DFT results

r²SCAN+rVV10 gives Mo2TeS7 in P1 a formation energy per atom of -0.54 eV per atom.
r²SCAN+rVV10 gives monoclinic AlInNbTe5 in P21 a formation energy per atom of -0.48 eV per atom.
r²SCAN+rVV10 gives Zn3ZrS5 in Pmma a formation energy per atom of -1.19 eV per atom.
r²SCAN+rVV10 gives triclinic MoO5Pt in P-1 a formation energy per atom of -1.43 eV per atom.
DFT (r2SCAN) gives triclinic Mg3MoN4 in P-1 a formation energy per atom of -0.68 eV per atom.
r²SCAN+rVV10 predicts that RuNb2O7 in C2/c has a formation energy per atom of -2.38 eV per atom.
r²SCAN+U predicts that rhombohedral CaMnO4Se in R-3 has a formation energy per atom of -2.04 eV per atom.
r²SCAN+rVV10 predicts that trigonal Co3NiS4 in P-3m1 has a formation energy per atom of -0.49 eV per atom.